trigonal SiC (space group P3m1), N-for-C substitution (site 4 of 5), 1 in 20; revPBE (remark: doubtful); net spin moment of the cell: 0.124 μB; largest spin moment on one atom: 0.012 μB
rhombohedral ScInAl2O6 (space group R3); DFT (PBE); density: 4.849 g/cm³; mean distance to the nearest neighbour: 1.983 Å; lattice constant a: 5.170 Å; lattice constant c: 13.74 Å; mean distance from In to its 6 nearest neighbours: 2.203 Å; mean distance from Sc to its 6 nearest neighbours: 2.121 Å
tetragonal Pb2CuTeO6 (space group I4/m), F-for-O substitution (1-fold site), 1 in 30; r2SCAN meta-GGA; lattice constant a: 5.477 Å; lattice constant c: 8.931 Å; mean distance from the doped site to its nearest neighbour: 2.215 Å; change in volume per atom: 3.400 %
hexagonal MoN (space group P6_3/mmc), neutral missing Mo atom (site 1 of 2), 32-atom cell, N-rich; PET-OMAD-S (machine-learned potential); formation energy: -0.51 eV
MoSeTe (space group P-6m2), neutral Mo vacancy (next to 6 Te), 24-atom cell, from the pure elements; DFT-LDA (remark: doubtful: it includes the strain energy of another functional's geometry); formation energy: 2.79 eV
orthorhombic Ru2CoNi (space group Pmmm), (110) surface, 6.3 Å film; r²SCAN+rVV10 (remark: doubtful); work function: 5.11 eV
H4FeMnO4 (space group P2/m); HSE06 hybrid DFT (remark: not the ground state); magnetic moment: 0.90 μB/atom
monoclinic Pb5SnO6 (space group Pm), free-standing 2D crystal, 1 layer; rVV10; electron effective mass: 0.49 m_e
Mo3InSe3 (space group P63/m), (0001) surface, 6.7 Å film; DFT-LDA; work function: 4.55 eV
tetragonal Mg4PbP2As2 (space group P4/mmm), neutral F at an interstitial site, 36-atom cell, from the pure elements; DFT (PBEsol); formation energy: -2.72 eV
CoNiCu2 (space group I-4m2); SevenNet-0 (machine-learned potential); elastic constant C44: 62.73 GPa; Poisson's ratio (Hill average): 0.375; longitudinal speed of sound in a polycrystal: 5.052 km/s; transverse speed of sound in a polycrystal: 2.259 km/s; elastic Debye temperature: 337.3 K
tetragonal PdNiGe (space group P4/nmm); WC; density of states within about 0.2 eV of the Fermi level: 0.180 states/eV per atom